DFT results

| compound | space group | system | functional | remark | result | observed |
|---|---|---|---|---|---|---|
| FeSi-type chromium monosilicide(001) surface | - | 4.5 Å film | LDA | doubtful | density of states within about 0.2 eV of the Fermi energy 0.570 states/eV per atom | - |
| Pb | - | (0001) film, about 15 Å thick, with Sn for the outermost Pb | PBE | - | density of states within about 0.2 eV of the Fermi energy 0.676 states/eV per atom | - |
| NiCu₂(010) surface | Immm | 7.2 Å film | PBE | doubtful | density of states within about 0.2 eV of the Fermi energy 0.777 states/eV per atom | - |
| Hf2ZrMoC4 | C2/m | (010) surface, 8.1 Å film | PBE | - | density of states within about 0.2 eV of the Fermi energy 0.350 states/eV per atom | - |
| TaNbC₂(110) surface | P4/mmm | 6.7 Å film | rev-vdW-DF2 | doubtful | density of states within about 0.2 eV of the Fermi energy 0.410 states/eV per atom | - |
| Hf₂TiC₂O(110) surface | I4/mmm | 4.5 Å film | WC | - | density of states within about 0.2 eV of the Fermi energy 0.403 states/eV per atom | - |
| TiNi2AuZn2 | P4mm | (110) surface, 8.4 Å film | revPBE | - | density of states within about 0.2 eV of the Fermi energy 0.714 states/eV per atom; maximum atom-resolved spin moment 0.008 μ_B | - |
| CaPd₂Ge₂(100) surface | I4/mmm | 4.3 Å film | LDA | - | density of states within about 0.2 eV of the Fermi energy 0.725 states/eV per atom | - |
| NbWTe4 | Pmn21 | sheet, 2 layers | PBE+D3(BJ) | - | density of states within about 0.2 eV of the Fermi energy 0.395 states/eV per atom | - |
| CoAg(112̄0) surface | P6̄m2 | 8.0 Å film | PBEsol | - | density of states within about 0.2 eV of the Fermi energy 1.064 states/eV per atom; near-E_F spin polarization -67.49 %; maximum atom-resolved spin moment 1.776 μ_B | - |
| TaW | Cmmm | - | PBEsol | - | density of states within about 0.2 eV of the Fermi energy 0.709 states/eV per atom; average v_F 6.643 10⁵ m/s | - |
| AuIn(110) surface | P4/mmm | 5.3 Å film | PBE+rVV10L | - | density of states within about 0.2 eV of the Fermi energy 0.411 states/eV per atom | - |
| MnNiAl₂ | P4/mmm | - | PBE | - | density of states within about 0.2 eV of the Fermi energy 0.455 states/eV per atom; average v_F 4.373 10⁵ m/s; near-E_F spin polarization -21.94 %; maximum atom-resolved spin moment 2.182 μ_B | - |
| Cu2InAl3 | Fmm2 | - | PBE | - | density of states within about 0.2 eV of the Fermi energy 0.353 states/eV per atom | - |
| ZrTaC2 | P4/mmm | (110) surface, 6.9 Å film | r²SCAN | - | density of states within about 0.2 eV of the Fermi energy 0.268 states/eV per atom | - |
| TiVO4 | P-421m | (100) surface, 6.8 Å film | PBEsol | doubtful | density of states within about 0.2 eV of the Fermi energy 0.300 states/eV per atom; near-E_F spin polarization 72.12 %; maximum atom-resolved spin moment 1.452 μ_B | - |
| hexagonal close-packed osmium(101̄0) surface | - | 14.2 Å film | r²SCAN | - | density of states within about 0.2 eV of the Fermi energy 0.921 states/eV per atom | - |
| PtPdSi(100) surface | I4̄m2 | 6.0 Å film | PBEsol | - | density of states within about 0.2 eV of the Fermi energy 0.210 states/eV per atom | - |
| C16 Zr₂Fe | - | - | r2SCAN+rVV10 | - | density of states within about 0.2 eV of the Fermi energy 0.872 states/eV per atom | - |
| ferrous selenide | P4/nmm | nanosheet, 3 layers | LDA | doubtful | density of states within about 0.2 eV of the Fermi energy 0.735 states/eV per atom | - |
| In₂GaN₂As(010) surface | Imm2 | 7.5 Å film | LDA | - | density of states within about 0.2 eV of the Fermi energy 0.172 states/eV per atom | - |
| CoNiGeSi(110) surface | Pmm2 | 6.7 Å film | r²SCAN | - | density of states within about 0.2 eV of the Fermi energy 0.651 states/eV per atom | - |
| titanium monosilicide | Cmmm | - | LDA | - | density of states within about 0.2 eV of the Fermi energy 0.597 states/eV per atom; average v_F 4.456 10⁵ m/s | - |
| MnVO₄(100) surface | Cmmm | 9.4 Å film | PBEsol | - | density of states within about 0.2 eV of the Fermi energy 0.329 states/eV per atom; near-E_F spin polarization 14.75 %; maximum atom-resolved spin moment 2.712 μ_B | - |
| cobalt monoaluminide | R3̄m | - | revPBE | - | density of states within about 0.2 eV of the Fermi energy 0.901 states/eV per atom; average v_F 3.305 10⁵ m/s; near-E_F spin polarization -43.46 %; maximum atom-resolved spin moment 0.742 μ_B | - |
| NaPb₃(111) surface | Pm3̄m | 14.0 Å film | r²SCAN | - | density of states within about 0.2 eV of the Fermi energy 0.387 states/eV per atom | - |
| NiIrSi2 | Pmn21 | (100) surface, 5.2 Å film | PBEsol | - | density of states within about 0.2 eV of the Fermi energy 0.438 states/eV per atom | - |
| NiO | - | (001) film, about 10 Å thick, with Cu for the outermost Ni | LDA | - | density of states within about 0.2 eV of the Fermi energy 0.736 states/eV per atom; near-E_F spin polarization -4.27 %; maximum atom-resolved spin moment 0.344 μ_B | - |
| InSn(101̄0) surface | P6₃/mmc | 15.9 Å film | PBEsol | - | density of states within about 0.2 eV of the Fermi energy 0.575 states/eV per atom | - |
| bct indium metal(110) surface | - | 19.5 Å film | PBE | - | density of states within about 0.2 eV of the Fermi energy 0.540 states/eV per atom | - |
| iron sesquioxide | R3̄c | - | PBE | - | density of states within about 0.2 eV of the Fermi energy 0.804 states/eV per atom; near-E_F spin polarization -97.15 %; maximum atom-resolved spin moment 0.938 μ_B | ordered moment = 4.9 μB (α, for Fe, 4.2 K) |
| TiClF(112̄0) surface | P6₃/mmc | 4.0 Å film | PBEsol | - | density of states within about 0.2 eV of the Fermi energy 0.952 states/eV per atom; near-E_F spin polarization 90.93 %; maximum atom-resolved spin moment 1.307 μ_B | - |